DFT results

At the PET-OMAD-S (machine-learned potential) level, PbSnSe2 (R-3m) shows a bulk modulus of 46 GPa.
According to PBEsol, Cs2RbI3 (P-3m1) has a bulk modulus of 13 GPa.
According to PBEsol, B1 NaBr (at 4 GPa) has a bulk modulus of 40 GPa. Experimentally, NaBr (Fm-3m) at ambient pressure has a bulk modulus of 20 GPa (298 K).
According to PET-OMAD-S (machine-learned potential), Sc2TiB6 (R-3m) has a bulk modulus of 201 GPa.
At the PBEsol level, Heusler TaRu2Ga shows a bulk modulus of 266 GPa.
At the LDA level, rocksalt HfN (Fm-3m) shows a bulk modulus of 309 GPa. Experiment gives HfN (Fm-3m) a bulk modulus of 306 GPa (rock salt).
According to PBEsol, Hf2MoTiN4 (I4/mmm) has a bulk modulus of 300 GPa.
According to PBEsol, AlBP2 (R3m) has a bulk modulus of 108 GPa.
According to PBEsol, fcc Sr has a bulk modulus of 13 GPa. In the lab, Sr (Fm-3m) shows a bulk modulus of 11.7 GPa.
At the PBE level, carobbiite (KF) shows a bulk modulus of 30 GPa. Experiment gives it a bulk modulus of 30.5 GPa (rocksalt, 293 K).
At the LDA level, B2 ScAg (Pm-3m) shows a bulk modulus of 103 GPa.
According to PET-OMAD-S (machine-learned potential), IrPd (P4/mmm) has a bulk modulus of 277 GPa.